Simulation summary

CuAu-I ordered GaInAs₂ in P4̄m2, No. 115; B3LYP; theoretical band gap 0.36 eV [expt.: Ga0.5In0.5As (alloy, F-43m): band gap = 0.75 eV]
GaHf₄C₂N in P6₃/mmc, No. 194, without spin polarization; DFT (r2SCAN); formation energy -1.22 eV/atom
Sn₃Zr₂Si in Pmma, No. 51; DFT (r2SCAN); density 7.25 g/cm³; energy above competing phases 150 meV/atom; cohesive energy 4.70 eV/atom; states at Fermi level 0.26 per eV per atom
Ga2TeSe2 in I41md; an independent-particle absorption spectrum (r²SCAN, shifted to HSE06's gap); theoretical height of the onset of absorption above the band gap 0.32 eV; birefringence at 589 nm 0.018; refractive index at 589 nm 2.78
GaCd₂CuTe₄ in I4̄2m, No. 121; DD-r²SCANH with spin-orbit coupling; excess of the least direct gap over the band gap by DD-r2SCANH 0.00 eV
CuErO₂ in R3̄m, No. 166; r²SCANh; density 7.40 g/cm³; energy above competing phases 11 meV/atom
Y₃GeN₂ in C2/m, No. 12; r²SCAN+D4; magnetic moment 0.00 μB/atom
Ga₃Fe₅ in Cmmm, No. 65; phonons alone in PBEsol, with the spins held in order, at 300 K; phonon-limited mean free path of electrons at 300 K 9.6 nm; phonon-limited resistivity at 300 K 28.77 μΩ cm
Ga₂Ge₂O₇ in C2/c, No. 15; hybrid DFT (HSE06); static dielectric constant 8.4
Mg₂SrAs₂ in P3̄m1, No. 164; TASK; theoretical excess of the least direct gap over the band gap in TASK 0.85 eV
Sn₄TiZr₃O₁₂ in Pm, No. 6; hybrid DFT (HSE06) (remark: without LO-TO splitting); highest zone-center phonon 765 cm-1
NaTlTe in P4/nmm; perturbation theory (r²SCAN); electronic permittivity, as AMSET was given it 8.6
GeSi₃O₈ in P3₂21, No. 154; DFT (r2SCAN); formation energy -2.70 eV/atom
Ga₃CoYGe in Cmcm, No. 63; DFT (r2SCAN); density 7.07 g/cm³; energy above competing phases 44 meV/atom; cohesive energy 3.99 eV/atom; states at Fermi level 0.32 per eV per atom
Zr₃Y₄O₁₂ in P1̄, No. 2, gap: HSE06, wavelength: 589, thickness: 500; r²SCAN with independent particles and HSE06's gap, at long wavelengths; long-wave refractive index by independent particles 1.98; long-wave birefringence by independent particles 0.044
AlB2-type TaB₂; revTPSS; density 12.43 g/cm³; states at Fermi level 0.32 per eV per atom [expt.: density = 12.6 g/cm³ (AlB2 type, X-ray density)]